Calculated properties

PBE+D3(BJ) run on ordered SnS0.5Se1.5 (P3m1) finished: density of states within about 0.2 eV of the Fermi level = 0.413 states/eV per atom
LDA run on zirconium diselenide (ZrSe2) (Fm-3m) (remark: doubtful) finished: density of states within about 0.2 eV of the Fermi level = 0.535 states/eV per atom
r²SCAN run on InGaBi2 (P3m1) finished: density of states within about 0.2 eV of the Fermi level = 0.062 states/eV per atom
r²SCAN run on barium disilicide (BaSi2) (P6/mmm) finished: density of states within about 0.2 eV of the Fermi level = 0.577 states/eV per atom, mean Fermi velocity = 5.901 10⁵ m/s
GGA-PBE run on breithauptite (nickel antimonide) (P63/mmc) finished: density of states within about 0.2 eV of the Fermi level = 0.539 states/eV per atom
GGA-PBEsol run on TiCu (Amm2) finished: density of states within about 0.2 eV of the Fermi level = 1.035 states/eV per atom
GGA-PBEsol run on CuGaSSe (P3m1), uniaxially strained by -0.75% along [0001] finished: density of states within about 0.2 eV of the Fermi level = 0.241 states/eV per atom, mean Fermi velocity = 2.436 10⁵ m/s, energy relative to the unstrained cell = 0.416 meV/atom, uniaxial stress, positive in tension = -0.865 GPa
GGA-PBE run on CoNi2Cu2 (R3m), -0.5% biaxial strain in the (0001) plane finished: density of states within about 0.2 eV of the Fermi level = 0.969 states/eV per atom, spin polarisation near the Fermi level = -61.43 %, largest spin moment on one atom = 1.649 μB, energy relative to the unstrained cell = 0.658 meV/atom, mean in-plane stress, positive in tension = -1.928 GPa
LAK run on Ba2RuSnO6 (P4/mmm) finished: density of states within about 0.2 eV of the Fermi level = 0.218 states/eV per atom, spin polarisation near the Fermi level = -80.77 %, largest spin moment on one atom = 1.520 μB
GGA-PBEsol run on Au5Ag2 (R-3m), +1.5% isotropic strain within the (0001) plane finished: density of states within about 0.2 eV of the Fermi level = 0.293 states/eV per atom
AM05 run on NaAgSc2Te4 (P4/mmm) finished: density of states within about 0.2 eV of the Fermi level = 0.265 states/eV per atom
rev-vdW-DF2 run on CdSnS2 (P4mm) (remark: doubtful) finished: density of states within about 0.2 eV of the Fermi level = 0.137 states/eV per atom
GGA-PBEsol run on rock-salt ZrN (Fm-3m) finished: density of states within about 0.2 eV of the Fermi level = 0.327 states/eV per atom, mean Fermi velocity = 10.31 10⁵ m/s, shear modulus (Hill average) = 159.6 GPa, Young's modulus (Hill average) = 400.0 GPa, elastic constant C11 = 589.2 GPa, elastic constant C12 = 110.4 GPa; vs measured: shear modulus 160 GPa, Young's modulus 510 GPa (fcc), C11 471 GPa (rock salt), C12 88 GPa (rock salt)
GGA-PBEsol run on WTiSi2 (Pmc21), ε = +1.5% along [010], all other strain components zero finished: density of states within about 0.2 eV of the Fermi level = 0.708 states/eV per atom, energy relative to the unstrained cell = 4.085 meV/atom, uniaxial stress, positive in tension = 6.261 GPa
GGA-PBEsol run on RuSi2 (Fm-3m), constrained to the NiSi2 lattice finished: density of states within about 0.2 eV of the Fermi level = 0.610 states/eV per atom, mean Fermi velocity = 6.452 10⁵ m/s
GGA-PBEsol run on Fe2CoNi (P2/m), uniaxially strained by +2% along [010] finished: density of states within about 0.2 eV of the Fermi level = 0.964 states/eV per atom, mean Fermi velocity = 2.709 10⁵ m/s, spin polarisation near the Fermi level = -60.97 %, largest spin moment on one atom = 2.513 μB, energy relative to the unstrained cell = 1.742 meV/atom, uniaxial stress, positive in tension = 3.145 GPa
r²SCAN run on AgInSn (F-43m) finished: density of states within about 0.2 eV of the Fermi level = 0.281 states/eV per atom, mean Fermi velocity = 10.10 10⁵ m/s
GGA-PBEsol run on InGaAsBi (Pmm2), constrained to the InGaAsSb lattice (remark: doubtful) finished: density of states within about 0.2 eV of the Fermi level = 0.059 states/eV per atom
GGA-PBEsol run on Mn2HgTe3 (I-4m2) (remark: not the ground state; doubtful) finished: density of states within about 0.2 eV of the Fermi level = 0.283 states/eV per atom, spin polarisation near the Fermi level = -30.90 %
GGA-PBEsol run on TiW (R-3m) finished: density of states within about 0.2 eV of the Fermi level = 1.461 states/eV per atom, mean Fermi velocity = 3.878 10⁵ m/s
LDA run on PbGeCS (R3m) finished: density of states within about 0.2 eV of the Fermi level = 0.474 states/eV per atom, mean Fermi velocity = 5.633 10⁵ m/s
LDA run on Ti5Al2C3 (R-3m) finished: density of states within about 0.2 eV of the Fermi level = 0.306 states/eV per atom
LDA run on NbPtNi2Si4 (Pm) finished: density of states within about 0.2 eV of the Fermi level = 0.420 states/eV per atom
rev-vdW-DF2 run on ZnCu2SnO4 (P4mm), at 1.5 GPa (remark: doubtful) finished: density of states within about 0.2 eV of the Fermi level = 0.291 states/eV per atom